Computed values

crystal	system	method	remark	electric quadrupole interaction constant C_Q(⁶⁷Zn) [MHz]	η$_{Q}$
amorphous InGaZnO4	Zn atom (bonded to 4 O; 3.92 Å from the defect) at an O vacancy holding one H (charge -1; as H on metal; the missing O was bonded to 1 In, 1 Ga and 1 Zn; nearest metals Zn at 2.0 Å, In at 2.1 Å, Ga at 2.2 Å, Ga at 2.6 Å and Ga at 2.9 Å)	DFT (r2SCAN)	such values missed their lab check; a learned potential made the glass; it may ionize in a larger cell; metals trap two of the electrons, and in HSE06 such forms are almost never as stable as charge +1	-20.3	0.28